Relaxed structures from a DFT study of these cases:
- N on Si's site with added H near the interface of HfO2 on Si(001)
- N on Si's site near the interface of HfO2 on Si(001)

They can include metastable forms and reference structures, such as a clean host or a free molecule. Learned potentials proposed many of the starting structures, and made any amorphous part.

A periodic cell (H4Hf39NO90Si103, charge +1), relaxed in r2SCAN:
237
Lattice="10.8885 0 0 0 10.8885 0 -0.3885 -0.5417 31.6355" pbc="T T T"
O 6.457 9.593 0.012
O 1.274 9.345 0.161
O 1.126 4.14 0.303
Si 7.6 8.41 0.407
Si 0.122 10.497 0.373
Si 5.326 10.737 0.423
Si 2.367 3.096 0.544
Si 10.82 5.209 0.635
Si 7.392 3.198 0.75
Si 5.791 5 0.708
Si 2.346 8.23 0.693
Si 1.182 1.333 1.666
Si 9.281 9.515 1.695
Si 6.465 1.37 1.86
Si 9.241 4.064 1.924
Si 3.922 4.15 1.923
Si 6.634 6.821 1.902
Si 3.869 9.536 1.873
Si 1.076 6.769 1.97
Si 7.948 0.007 3.113
Si 10.662 2.625 3.134
Si 2.477 0.038 3.178
Si 5.211 8.152 3.228
Si 10.559 8.178 3.203
Si 5.141 2.698 3.292
Si 2.52 5.468 3.273
Si 7.976 5.494 3.306
Si 9.279 1.337 4.536
Si 1.116 4.041 4.52
Si 1.077 9.549 4.523
Si 6.589 9.547 4.526
Si 3.783 1.356 4.627
Si 6.547 4.095 4.586
Si 3.834 6.838 4.623
Si 9.301 6.839 4.657
Si 5.202 -0.003 5.916
Si 10.605 -0.012 5.937
Si 7.919 2.712 5.917
Si 10.676 5.419 5.925
Si 2.431 8.196 5.93
Si 2.423 2.726 5.973
Si 5.178 5.449 5.97
Si 7.897 8.2 5.96
Si 1.041 1.369 7.304
Si 6.549 1.357 7.294
Si 3.805 4.084 7.324
Si 9.278 4.082 7.262
Si 1.111 6.793 7.303
Si 6.532 6.837 7.303
Si 9.251 9.537 7.332
Si 3.808 9.552 7.262
Si 2.44 0.018 8.632
Si 7.922 5.456 8.615
Si 7.872 0.002 8.717
Si 5.176 2.709 8.68
Si 10.562 2.72 8.692
Si 2.448 5.441 8.714
Si 10.615 8.145 8.672
Si 5.144 8.203 8.65
Si 3.777 1.349 10.023
Si 1.057 4.049 10.042
Si 6.577 4.105 9.969
Si 9.243 6.786 10.028
Si 3.815 6.851 10.02
Si 1.096 9.539 9.977
Si 9.196 1.384 10.089
Si 6.467 9.542 10.064
Si 5.255 5.5 11.315
Si 10.64 0.003 11.367
Si 2.422 2.691 11.423
Si 10.576 5.405 11.416
Si 7.832 8.131 11.379
Si 2.438 8.212 11.393
Si 5.072 0 11.471
Si 7.789 2.76 11.484
Si 3.815 4.212 12.564
Si 9.193 9.555 12.62
Si 1.068 6.826 12.673
Si 1.119 1.26 12.815
Si 6.22 1.54 12.831
Si 9.261 4.04 12.839
Si 6.543 6.759 12.825
Si 3.745 9.498 12.877
Si 7.807 0.141 13.856
Si 2.582 5.583 13.99
Si 10.473 8.096 13.967
Si -0.152 2.707 14.17
Si 5.142 8.087 14.202
Si 7.854 5.347 14.255
Si 2.38 -0.093 14.353
Si 4.712 3.06 14.367
Si 1.702 3.842 15.238
Si 6.545 9.654 15.189
Si 9.169 1.35 15.312
N 3.221 2.798 15.353
Si 0.965 9.278 15.4
Si 9.432 6.62 15.453
Si 6.411 4.047 15.669
Si 3.888 6.679 15.686
Si 3.222 1.265 16.228
Si 8.036 8.319 16.424
Si 10.237 10.549 16.536
Si 0.515 5.587 16.637
Si 1.923 7.529 16.673
Si 5.368 0.092 16.797
Si 7.582 2.324 16.816
O 9.09 9.456 17.159
O 6.523 1.163 17.326
O 6.849 7.702 17.281
Si 5.093 5.075 17.436
O 2.276 1.387 17.551
O 10.546 0.332 17.988
H 8.261 2.914 17.994
O 4.957 9.895 17.952
O 4.157 3.965 18.117
O 0.082 5.208 18.126
H 2.074 7.941 18.087
O 5.917 5.807 18.638
Hf 6.041 7.973 19.12
Hf 1.108 1.297 19.278
Hf 9.273 10.18 19.323
O 7.818 8.879 19.386
O 1.732 10.203 19.522
O -0.21 2.756 19.646
O 3.971 7.883 19.576
Hf 3.748 10.012 19.701
O 8.144 0.868 19.837
O 8.711 6.104 19.831
O 4.424 1.087 19.865
Hf 10.225 4.777 19.922
O 6.128 3.007 20.096
Hf 4.081 3.252 20.103
O 10.23 8.697 20.259
O 2.597 4.624 20.477
Hf 6.974 4.946 20.506
O 8.64 3.729 20.644
O 5.587 9.72 20.59
O 10.605 0.348 20.71
Hf 6.322 0.951 20.744
O 2.211 2.056 20.812
O 6.646 7.117 20.831
O 4.937 5.058 21.07
Hf 3.413 6.6 21.139
Hf 8.54 7.812 21.193
Hf 9.337 1.958 21.334
O 0.43 5.226 21.506
Hf 0.931 9.537 21.457
O 1.607 7.612 21.575
O 3.004 10.108 21.622
O 7.798 9.815 21.833
O 7.444 1.908 22.168
O 4.113 2.873 22.241
Hf 1.784 3.775 22.217
O 4.497 7.686 22.318
O 9.219 6.269 22.421
O -0.102 2.768 22.488
O 7.005 4.873 22.529
O 5.365 0.46 22.608
Hf 3.346 0.864 22.718
Hf 5.838 9.065 22.708
O 10.235 8.649 22.784
O 3.124 5.42 22.928
Hf 0.246 6.703 22.983
Hf 5.095 4.477 23.218
O 1.083 -0.35 23.294
O 7.531 7.934 23.279
O 9.321 0.744 23.375
O 2.108 2.197 23.59
Hf 8.731 9.726 23.705
O 0.947 4.995 24.04
Hf 7.92 5.977 24.026
Hf 0.295 1.439 24.063
Hf 6.905 1.468 24.073
O 1.707 7.685 24.336
O 3.384 -0.265 24.45
O 6.087 3.216 24.415
O 6.794 10.333 24.371
O 5.797 5.967 24.503
O 5.075 8.579 24.724
O 10.018 6.624 24.832
Hf 2.698 5.955 24.935
O 3.737 4.187 25.072
O 8.629 4.385 25.21
Hf 1.728 9.551 25.227
O 0.335 2.827 25.514
O 5.223 1.298 25.561
Hf -0.288 4.768 25.75
O 8.953 9.582 25.697
O 0.828 0.384 25.788
O 8.093 1.479 25.759
O 7.73 6.998 25.862
Hf 4.859 10.248 25.86
Hf 5.75 7.233 26.07
Hf 4.462 2.949 26.387
O 1.491 5.615 26.537
O 3.733 6.816 26.47
Hf 9.493 7.739 26.562
O 0.432 8.688 26.723
Hf 7.87 3.262 26.832
O 3.135 9.472 26.755
O 5.999 4.151 26.899
O 6.313 9.187 27.028
Hf 8.088 -0.163 27.293
Hf 0.557 1.801 27.341
O 2.591 2.661 27.331
O 9.85 3.352 27.342
O 9.982 5.961 27.503
O 9.9 0.465 27.843
O 4.567 0.315 27.911
O 7.162 1.672 27.998
Hf 2.395 6.645 28.095
O 6.182 6.707 28.097
O 8.973 8.866 28.208
O 1.502 0.201 28.554
O 7.891 4.297 28.729
O 3.743 5.273 28.652
Hf -0.002 9.698 28.68
O 4.798 2.93 28.799
Hf 3.189 9.917 28.767
Hf 5.921 4.867 28.87
Hf 10.164 4.599 29.003
O 1.715 8.443 28.995
O 0.607 2.957 29.077
Hf 2.581 3.605 29.137
Hf 6.426 8.46 29.137
O 7.005 -0.469 29.191
O 1.274 5.348 29.186
O 4.458 8.446 29.242
Hf 5.705 1.138 29.256
O 7.481 7.376 30.531
O 10.21 10.26 30.49
O 4.442 -0.016 30.631
O 2.78 2.465 30.775
O 5.379 4.886 30.79
H 7.238 2.303 30.915
O 9.771 5.133 30.883
H 2.625 6.993 31.196

A periodic cell (H4Hf39NO90Si103, charge +1), relaxed in r2SCAN:
237
Lattice="10.8885 0 0 0 10.8885 0 -0.3885 -0.5417 31.6355" pbc="T T T"
O 1.251 9.319 0.159
O 1.119 4.115 0.295
Si 7.592 8.383 0.401
Si 0.113 10.484 0.383
Si 5.313 10.708 0.412
Si 2.361 3.074 0.54
Si 10.817 5.186 0.64
Si 7.381 3.176 0.741
Si 5.778 4.979 0.714
Si 2.331 8.208 0.684
Si 1.178 1.312 1.67
Si 9.27 9.492 1.689
Si 6.461 1.339 1.842
Si 9.232 4.035 1.915
Si 3.912 4.123 1.924
Si 6.624 6.798 1.901
Si 3.859 9.508 1.863
Si 1.074 6.743 1.968
Si 7.936 -0.021 3.102
Si 10.649 2.599 3.126
Si 2.475 0.01 3.169
Si 5.197 8.124 3.219
Si 10.552 8.151 3.189
Si 5.135 2.661 3.274
Si 2.509 5.44 3.271
Si 7.969 5.466 3.293
Si 9.268 1.307 4.527
Si 1.099 4.015 4.515
Si 1.071 9.521 4.512
Si 6.576 9.519 4.514
Si 3.784 1.325 4.616
Si 6.535 4.063 4.572
Si 3.82 6.812 4.619
Si 9.293 6.809 4.642
Si 5.194 -0.039 5.901
Si 10.598 -0.043 5.91
Si 2.42 2.694 5.942
Si 7.904 2.678 5.895
Si 5.162 5.413 5.947
Si 10.659 5.397 5.911
Si 2.417 8.166 5.916
Si 7.888 8.167 5.931
Si 9.256 4.054 7.242
Si 1.053 1.329 7.272
Si 6.535 1.323 7.281
Si 3.775 4.063 7.31
Si 1.085 6.775 7.297
Si 6.523 6.801 7.272
Si 3.802 9.515 7.253
Si 9.242 9.502 7.306
Si 2.425 -0.031 8.607
Si 5.145 2.675 8.634
Si 10.58 2.69 8.618
Si 7.9 5.429 8.589
Si 5.137 8.147 8.615
Si 7.871 -0.045 8.674
Si 2.419 5.428 8.691
Si 10.591 8.125 8.661
Si 6.516 4.092 9.926
Si 3.762 1.31 9.993
Si 9.247 1.336 9.999
Si 1.01 4.042 10.013
Si 3.789 6.831 10.011
Si 9.216 6.756 10.017
Si 1.082 9.504 9.989
Si 6.477 9.469 10.022
Si 2.364 2.65 11.343
Si 7.863 2.742 11.28
Si 5.181 5.452 11.298
Si 5.065 -0.084 11.372
Si 10.632 -0.016 11.352
Si 10.553 5.395 11.414
Si 7.803 8.061 11.384
Si 2.439 8.191 11.395
Si 6.466 1.381 12.566
Si 3.72 4.13 12.566
Si 9.209 9.486 12.59
Si 1.087 6.776 12.696
Si 1.086 1.306 12.815
Si 9.111 4.07 12.774
Si 6.433 6.713 12.833
Si 3.735 9.523 12.886
Si 7.83 0.023 13.829
Si 5.004 2.703 13.819
Si 10.537 8.113 13.949
Si 10.53 2.679 14.089
Si 2.549 5.441 14.107
Si 5.042 8.046 14.221
Si 2.485 0.098 14.34
Si 7.636 5.217 14.257
Si 0.88 4.298 15.2
Si 6.49 9.61 15.164
Si 9.086 1.297 15.313
Si 9.244 6.693 15.361
Si 1.031 9.403 15.38
N 4.677 2.642 15.494
Si 3.809 6.631 15.786
Si 6.109 3.716 15.992
Si 3.609 1.347 16.295
Si 8.003 8.381 16.43
Si 10.265 10.58 16.499
Si 0.19 5.93 16.707
Si 1.862 7.636 16.68
Si 5.454 -0.061 16.903
Si 7.601 2.177 16.919
O 9.127 9.468 17.135
O 6.908 7.683 17.333
O 6.657 0.93 17.478
O 2.484 1.613 17.454
Si 4.979 5.135 17.513
O 10.592 0.385 17.941
H 8.373 2.798 18.018
O 5.038 9.723 18.023
H 2.011 8.03 18.1
O 4.032 4.045 18.215
O -0.05 5.408 18.186
O 5.878 5.84 18.676
Hf 6.053 7.99 19.146
Hf 1.181 1.381 19.209
Hf 9.314 10.212 19.295
O 7.836 8.929 19.407
O 1.777 10.29 19.464
O -0.153 2.82 19.604
O 3.97 7.884 19.617
Hf 3.766 10.015 19.732
O 4.463 1.08 19.834
O 8.183 0.875 19.872
O 8.683 6.125 19.883
Hf 10.218 4.808 19.977
O 6.134 3.022 20.104
Hf 4.086 3.266 20.154
O 10.243 8.743 20.265
O 2.603 4.656 20.538
Hf 6.973 4.965 20.541
O 5.596 9.732 20.637
O -0.233 0.402 20.664
O 8.65 3.732 20.661
Hf 6.343 0.939 20.764
O 2.244 2.086 20.786
O 6.648 7.16 20.883
O 4.948 5.077 21.115
Hf 3.411 6.626 21.174
Hf 8.539 7.858 21.213
Hf 9.353 1.962 21.348
O 0.44 5.273 21.541
Hf 0.934 9.595 21.457
O 1.61 7.663 21.59
O 3.002 10.132 21.619
O 7.784 9.852 21.87
O 7.456 1.916 22.186
O 4.125 2.884 22.279
Hf 1.791 3.819 22.254
O 9.232 6.318 22.442
O 4.488 7.714 22.36
O -0.084 2.798 22.482
O 5.362 0.48 22.627
O 7.024 4.886 22.557
Hf 5.844 9.078 22.741
Hf 3.34 0.871 22.757
O 10.253 8.707 22.798
O 3.137 5.446 22.968
Hf 0.258 6.754 23.007
O 1.121 -0.292 23.28
Hf 5.104 4.503 23.252
O 7.55 7.967 23.312
O 9.358 0.759 23.358
O 2.118 2.23 23.606
Hf 8.732 9.758 23.73
Hf 7.936 6.006 24.046
Hf 0.304 1.474 24.073
Hf 6.887 1.494 24.088
O 0.955 5.03 24.061
O 1.717 7.717 24.358
O 6.792 10.36 24.405
O 3.394 -0.255 24.469
O 6.104 3.248 24.454
O 5.813 5.996 24.52
O 5.083 8.598 24.757
O 10.029 6.658 24.853
Hf 2.708 5.985 24.967
O 3.748 4.218 25.104
O 8.645 4.414 25.225
Hf 1.734 9.574 25.256
O 0.348 2.859 25.525
O 5.205 1.323 25.569
O 8.953 9.605 25.718
O 0.822 0.409 25.789
O 8.1 1.501 25.756
Hf -0.275 4.798 25.77
O 7.742 7.017 25.886
Hf 4.867 10.268 25.889
Hf 5.762 7.252 26.098
Hf 4.469 2.973 26.418
O 3.745 6.844 26.497
O 1.501 5.649 26.566
Hf 9.5 7.761 26.586
O 0.434 8.719 26.736
Hf 7.876 3.28 26.834
O 3.133 9.499 26.772
O 6.011 4.176 26.919
O 6.316 9.201 27.057
Hf 8.092 -0.151 27.313
O 2.593 2.682 27.346
Hf 0.559 1.824 27.352
O 9.856 3.373 27.351
O 9.988 5.984 27.522
O 4.574 0.326 27.929
O 9.901 0.492 27.856
O 7.157 1.681 27.998
Hf 2.422 6.672 28.133
O 6.193 6.723 28.119
O 8.981 8.893 28.227
O 1.505 0.225 28.559
O 7.903 4.305 28.741
O 3.757 5.281 28.666
Hf 0.001 9.723 28.698
O 4.805 2.941 28.801
Hf 3.188 9.942 28.795
Hf 5.939 4.882 28.888
Hf 10.171 4.616 29.016
O 1.709 8.472 29.015
O 0.611 2.977 29.086
O 7.005 -0.457 29.215
Hf 2.586 3.621 29.153
O 1.286 5.368 29.207
O 4.425 8.423 29.222
Hf 6.403 8.473 29.168
Hf 5.715 1.154 29.273
O 7.476 7.353 30.523
O 10.21 10.278 30.503
O 4.423 -0.042 30.62
O 2.781 2.452 30.773
O 5.368 4.875 30.799
H 7.223 2.292 30.901
O 9.77 5.132 30.895
H 2.61 6.978 31.181
O 6.051 9.019 31.609

A periodic cell (H4Hf39NO90Si103, charge +1), relaxed in r2SCAN:
237
Lattice="10.8885 0 0 0 10.8885 0 -0.3885 -0.5417 31.6355" pbc="T T T"
O 1.323 9.39 0.16
O 1.175 4.178 0.276
Si 7.633 8.413 0.404
Si 0.145 10.513 0.398
Si 5.35 10.731 0.427
Si 2.387 3.104 0.554
Si 10.847 5.22 0.635
Si 7.429 3.21 0.745
Si 5.817 5.006 0.726
Si 2.377 8.255 0.695
Si 1.209 1.352 1.682
Si 9.311 9.521 1.704
Si 6.507 1.372 1.846
Si 9.284 4.069 1.927
Si 3.953 4.152 1.929
Si 6.672 6.832 1.903
Si 3.908 9.543 1.886
Si 1.108 6.786 1.961
Si 7.991 0.026 3.113
Si 10.705 2.648 3.148
Si 2.527 0.061 3.181
Si 5.261 8.169 3.233
Si 10.607 8.194 3.204
Si 5.192 2.704 3.284
Si 2.56 5.491 3.266
Si 8.03 5.514 3.299
Si 9.325 1.355 4.542
Si 1.166 4.068 4.531
Si 1.129 9.57 4.524
Si 6.64 9.566 4.532
Si 3.841 1.373 4.635
Si 6.599 4.111 4.574
Si 3.879 6.856 4.621
Si 9.354 6.855 4.66
Si 5.264 0.017 5.919
Si 10.666 0.015 5.924
Si 7.976 2.741 5.906
Si 5.237 5.47 5.947
Si 10.734 5.454 5.929
Si 2.49 8.221 5.922
Si 2.497 2.761 5.966
Si 7.96 8.224 5.952
Si 1.12 1.393 7.287
Si 6.611 1.391 7.292
Si 3.873 4.128 7.329
Si 9.335 4.11 7.262
Si 1.171 6.833 7.311
Si 6.592 6.854 7.286
Si 3.872 9.568 7.268
Si 9.317 9.564 7.326
Si 2.51 0.044 8.613
Si 10.666 2.763 8.65
Si 7.983 5.494 8.6
Si 5.222 8.211 8.633
Si 7.951 0.039 8.687
Si 5.251 2.752 8.663
Si 2.525 5.498 8.706
Si 10.683 8.192 8.666
Si 3.849 1.39 9.995
Si 9.323 1.408 10.035
Si 1.135 4.104 10.028
Si 6.644 4.149 9.979
Si 9.307 6.824 10.014
Si 3.887 6.9 10.05
Si 1.169 9.583 9.991
Si 6.551 9.559 10.028
Si 5.312 5.525 11.331
Si 5.158 0.029 11.385
Si 10.717 0.052 11.364
Si 2.489 2.719 11.378
Si 8.004 2.838 11.379
Si 10.669 5.471 11.382
Si 7.913 8.171 11.357
Si 2.529 8.296 11.402
Si 6.533 1.456 12.633
Si 3.865 4.171 12.614
Si 9.29 9.572 12.619
Si 1.157 6.879 12.659
Si 1.16 1.374 12.823
Si 9.37 4.127 12.841
Si 6.6 6.827 12.811
Si 3.821 9.648 12.891
Si 7.939 0.121 13.879
Si 5.381 3.035 13.919
Si 2.6 5.563 13.969
Si 10.622 8.19 13.952
Si 5.194 8.199 14.137
Si -0.087 2.785 14.222
Si 7.972 5.448 14.198
Si 2.472 0.152 14.377
Si 6.57 9.719 15.231
Si 9.23 1.392 15.352
Si 1.604 4.058 15.444
Si 9.484 6.766 15.429
Si 1.054 9.447 15.413
Si 3.864 6.805 15.538
Si 6.559 4.099 15.617
N 3.132 3.184 16.087
Si 3.269 1.404 16.431
Si 8.034 8.34 16.443
Si 1.973 7.671 16.631
Si 10.264 10.588 16.558
Si 0.463 5.802 16.701
Si 7.641 2.365 16.813
Si 5.398 0.15 16.861
Si 4.923 5.187 16.962
O 3.749 3.923 17.231
O 9.116 9.469 17.192
O 6.573 1.212 17.347
O 6.931 7.569 17.316
O 2.401 1.238 17.813
O 10.548 0.343 18.038
H 8.309 2.967 17.993
H 2.209 8.085 18.03
O 4.997 9.904 17.998
O 0.067 5.373 18.198
O 5.408 5.702 18.425
Hf 5.915 7.918 19.023
Hf 9.244 10.134 19.31
Hf 1.062 1.246 19.382
O 7.697 8.907 19.398
O 3.869 7.856 19.586
O 1.643 10.116 19.603
O -0.182 2.769 19.684
Hf 3.668 9.969 19.712
O 8.63 6.042 19.83
O 8.135 0.826 19.855
O 6.07 3.027 19.947
Hf 10.194 4.756 19.925
O 4.459 0.993 19.997
O 10.102 8.651 20.336
Hf 4.105 3.105 20.357
O 2.586 4.478 20.463
Hf 6.909 4.838 20.501
O 6.524 6.976 20.647
O 5.478 9.575 20.635
O 10.545 0.313 20.746
O 8.61 3.685 20.674
Hf 6.346 0.649 20.821
O 2.194 1.921 20.96
O 4.895 4.974 21.143
Hf 3.371 6.53 21.132
Hf 8.378 7.733 21.116
Hf 9.257 1.911 21.372
O 0.397 5.217 21.503
Hf 0.888 9.499 21.502
O 1.566 7.569 21.592
O 2.99 10.003 21.654
O 7.591 9.915 21.878
O 7.34 1.847 22.167
Hf 1.685 3.747 22.244
O 4.168 2.773 22.325
O 4.466 7.559 22.337
O 9.178 6.306 22.403
O -0.175 2.752 22.516
O 6.986 4.858 22.525
O 5.277 0.354 22.679
Hf 3.235 0.783 22.767
Hf 5.684 9.035 22.802
O 3.062 5.343 22.933
O 10.231 8.695 22.886
Hf 0.194 6.708 22.993
O 7.433 7.918 23.172
O 1.128 -0.283 23.258
Hf 5.081 4.48 23.286
O 9.284 0.699 23.358
O 2.067 2.214 23.633
Hf 8.643 9.702 23.7
O 0.881 4.986 24.041
Hf 7.894 5.98 24.023
Hf 0.246 1.427 24.083
Hf 6.798 1.435 24.089
O 1.674 7.673 24.347
O 3.331 -0.314 24.505
O 6.114 3.226 24.453
O 5.782 5.964 24.518
O 6.716 10.298 24.483
O 9.966 6.615 24.83
O 4.983 8.542 24.768
Hf 2.642 5.931 24.945
O 3.723 4.184 25.104
O 8.582 4.396 25.203
Hf 1.684 9.52 25.283
O 0.291 2.816 25.53
O 5.124 1.309 25.557
O 8.047 1.472 25.73
O 8.934 9.585 25.682
O 0.762 0.356 25.793
Hf 10.547 4.755 25.764
O 7.684 7.049 25.818
Hf 4.817 10.242 25.909
Hf 5.704 7.213 26.119
Hf 4.398 2.94 26.451
O 1.436 5.607 26.538
O 3.685 6.782 26.481
Hf 9.452 7.738 26.568
O 0.397 8.653 26.747
Hf 7.801 3.256 26.802
O 3.087 9.444 26.797
O 5.944 4.169 26.905
O 6.259 9.162 27.053
Hf 8.043 -0.169 27.274
O 9.781 3.337 27.334
Hf 0.497 1.79 27.36
O 2.525 2.663 27.358
O 9.911 5.95 27.497
O 4.514 0.309 27.925
O 9.842 0.458 27.854
O 7.09 1.662 27.955
Hf 2.344 6.64 28.111
O 6.159 6.706 28.123
O 8.925 8.865 28.203
O 1.451 0.191 28.554
O 7.844 4.281 28.726
O 3.686 5.268 28.683
Hf -0.051 9.694 28.71
O 4.755 2.926 28.784
Hf 3.146 9.905 28.815
Hf 5.879 4.861 28.886
Hf 10.082 4.587 29.007
O 1.668 8.439 29.016
O 0.533 2.949 29.086
O 6.973 -0.46 29.18
Hf 2.504 3.609 29.165
O 1.205 5.346 29.172
Hf 6.399 8.465 29.181
Hf 5.668 1.138 29.266
O 4.42 8.435 29.251
O 7.509 7.378 30.522
O 10.196 10.256 30.512
O 4.431 -0.03 30.633
O 2.77 2.443 30.764
O 5.376 4.883 30.801
H 7.249 2.324 30.899
O 9.759 5.125 30.891
H 2.652 7.027 31.186
O 6.086 9.045 31.597

A periodic cell (H4Hf39NO90Si103, net moment 1 μB), relaxed in r2SCAN:
237
Lattice="10.8885 0 0 0 10.8885 0 -0.3885 -0.5417 31.6355" pbc="T T T"
O 6.45 9.58 -0.002
O 1.274 9.339 0.164
O 1.131 4.136 0.303
Si 7.599 8.402 0.412
Si 0.123 10.492 0.385
Si 5.322 10.727 0.428
Si 2.369 3.089 0.554
Si 10.823 5.202 0.647
Si 5.79 4.994 0.719
Si 2.345 8.224 0.704
Si 7.392 3.19 0.759
Si 1.183 1.326 1.679
Si 9.28 9.508 1.702
Si 6.465 1.358 1.865
Si 3.923 4.142 1.933
Si 9.244 4.054 1.933
Si 6.635 6.814 1.911
Si 3.87 9.527 1.884
Si 1.078 6.761 1.981
Si 7.948 -0.001 3.122
Si 10.662 2.617 3.146
Si 2.481 0.031 3.189
Si 5.213 8.143 3.238
Si 10.561 8.171 3.212
Si 5.142 2.688 3.299
Si 2.523 5.46 3.285
Si 7.98 5.487 3.313
Si 9.279 1.329 4.55
Si 1.118 4.034 4.534
Si 1.078 9.543 4.536
Si 6.589 9.539 4.538
Si 3.786 1.349 4.641
Si 6.549 4.087 4.596
Si 3.835 6.831 4.638
Si 9.303 6.831 4.669
Si 5.205 -0.01 5.925
Si 10.607 -0.019 5.945
Si 7.92 2.706 5.925
Si 10.679 5.414 5.934
Si 2.433 8.189 5.94
Si 2.425 2.718 5.984
Si 5.18 5.44 5.978
Si 7.899 8.191 5.968
Si 1.041 1.362 7.32
Si 6.55 1.351 7.308
Si 3.806 4.077 7.339
Si 9.279 4.077 7.275
Si 1.113 6.787 7.318
Si 6.532 6.83 7.315
Si 3.809 9.548 7.276
Si 9.252 9.53 7.344
Si 2.442 0.014 8.639
Si 7.924 5.451 8.622
Si 7.876 -0.006 8.721
Si 5.179 2.702 8.688
Si 10.563 2.715 8.7
Si 2.45 5.435 8.722
Si 10.616 8.14 8.678
Si 5.145 8.196 8.657
Si 3.78 1.343 10.038
Si 6.58 4.101 9.982
Si 3.819 6.846 10.033
Si 9.245 6.781 10.04
Si 1.099 9.532 9.99
Si 9.194 1.377 10.1
Si 1.058 4.045 10.057
Si 6.47 9.534 10.074
Si 5.258 5.496 11.318
Si 10.641 -0.002 11.367
Si 2.429 2.689 11.43
Si 10.579 5.401 11.424
Si 7.833 8.123 11.386
Si 2.441 8.206 11.397
Si 5.076 -0.009 11.475
Si 7.791 2.752 11.487
Si 3.814 4.22 12.581
Si 9.184 9.561 12.625
Si 1.061 6.833 12.687
Si 1.118 1.258 12.821
Si 6.214 1.537 12.841
Si 9.255 4.04 12.848
Si 6.542 6.753 12.838
Si 3.751 9.489 12.889
Si 7.8 0.144 13.854
Si 2.58 5.588 13.996
Si 10.469 8.106 13.968
Si -0.15 2.705 14.169
Si 5.139 8.079 14.21
Si 7.856 5.341 14.261
Si 2.383 -0.095 14.351
Si 4.722 3.055 14.367
Si 1.706 3.839 15.239
Si 6.556 9.645 15.193
Si 9.175 1.34 15.314
N 3.229 2.795 15.36
Si 0.967 9.278 15.408
Si 9.435 6.621 15.452
Si 6.416 4.04 15.69
Si 3.892 6.669 15.712
Si 3.23 1.257 16.227
Si 8.052 8.318 16.423
Si 10.247 10.549 16.53
Si 0.519 5.589 16.63
Si 1.924 7.531 16.67
Si 5.379 0.085 16.8
Si 7.59 2.313 16.803
O 9.102 9.457 17.174
O 6.534 1.152 17.338
O 6.875 7.704 17.299
Si 5.095 5.087 17.42
O 2.29 1.383 17.562
O 10.549 0.344 17.987
H 8.273 2.9 17.982
O 4.974 9.889 17.97
O 4.16 3.981 18.13
O 0.076 5.219 18.125
H 2.045 7.946 18.088
O 5.91 5.818 18.644
Hf 6.037 7.981 19.11
Hf 1.108 1.301 19.27
Hf 9.274 10.186 19.312
O 7.807 8.9 19.408
O 1.729 10.211 19.531
O 3.966 7.893 19.586
O -0.206 2.767 19.656
Hf 3.748 10.021 19.701
O 8.145 0.87 19.847
O 8.711 6.122 19.845
O 4.421 1.096 19.875
Hf 10.225 4.789 19.915
O 6.122 3.015 20.111
Hf 4.078 3.263 20.091
O 10.221 8.709 20.269
O 2.59 4.633 20.482
Hf 6.966 4.961 20.499
O 8.634 3.74 20.632
O 5.574 9.733 20.61
O 10.601 0.357 20.712
Hf 6.323 0.957 20.75
O 2.207 2.061 20.817
O 6.638 7.13 20.834
O 4.93 5.07 21.073
Hf 3.409 6.609 21.138
Hf 8.528 7.824 21.196
Hf 9.337 1.972 21.324
O 0.421 5.234 21.511
Hf 0.926 9.55 21.46
O 1.599 7.622 21.582
O 3 10.118 21.628
O 7.772 9.83 21.859
O 7.449 1.919 22.171
O 4.1 2.89 22.245
Hf 1.781 3.781 22.215
O 4.49 7.689 22.328
O 9.213 6.283 22.433
O -0.109 2.774 22.494
O 6.999 4.888 22.527
O 5.365 0.484 22.62
Hf 3.344 0.881 22.712
Hf 5.826 9.075 22.715
O 10.225 8.661 22.795
O 3.117 5.428 22.934
Hf 0.239 6.712 22.986
Hf 5.089 4.488 23.215
O 1.076 -0.343 23.3
O 7.518 7.94 23.29
O 9.312 0.748 23.393
O 2.102 2.204 23.594
Hf 8.719 9.731 23.714
O 0.94 5.005 24.048
Hf 7.912 5.984 24.031
Hf 0.288 1.446 24.065
Hf 6.902 1.477 24.072
O 1.704 7.694 24.343
O 3.385 -0.254 24.449
O 6.086 3.224 24.407
O 6.773 10.343 24.392
O 5.791 5.971 24.513
O 5.064 8.58 24.735
O 10.013 6.631 24.841
Hf 2.693 5.961 24.939
O 3.731 4.194 25.08
O 8.623 4.392 25.219
Hf 1.728 9.562 25.228
O 0.328 2.835 25.519
O 5.215 1.315 25.572
O 8.935 9.588 25.708
O 0.827 0.394 25.794
O 8.082 1.485 25.771
Hf -0.293 4.776 25.757
O 7.725 7.003 25.872
Hf 4.861 10.258 25.861
Hf 5.744 7.239 26.08
Hf 4.452 2.958 26.398
O 1.487 5.623 26.545
O 3.728 6.819 26.478
Hf 9.489 7.746 26.568
O 0.423 8.701 26.72
Hf 7.865 3.264 26.841
O 3.133 9.482 26.757
O 5.996 4.152 26.907
O 6.304 9.189 27.04
Hf 8.08 -0.16 27.305
Hf 0.55 1.807 27.346
O 2.582 2.667 27.341
O 9.846 3.358 27.349
O 9.978 5.969 27.513
O 9.894 0.471 27.85
O 4.566 0.318 27.92
O 7.161 1.675 28.016
Hf 2.397 6.649 28.105
O 6.176 6.71 28.108
O 8.972 8.872 28.217
O 1.499 0.206 28.557
O 7.889 4.302 28.737
O 3.74 5.271 28.66
Hf -0.006 9.704 28.688
O 4.793 2.931 28.806
Hf 3.184 9.922 28.77
Hf 5.918 4.869 28.88
Hf 10.161 4.604 29.012
O 1.706 8.448 28.994
O 0.6 2.96 29.084
O 6.998 -0.47 29.201
Hf 2.574 3.606 29.15
O 1.272 5.352 29.193
O 4.437 8.434 29.238
Hf 6.409 8.461 29.155
Hf 5.701 1.141 29.269
O 7.478 7.37 30.532
O 10.214 10.26 30.499
O 4.437 -0.027 30.632
O 2.776 2.457 30.779
O 5.379 4.881 30.798
H 7.233 2.298 30.921
O 9.775 5.129 30.893
H 2.624 6.99 31.203
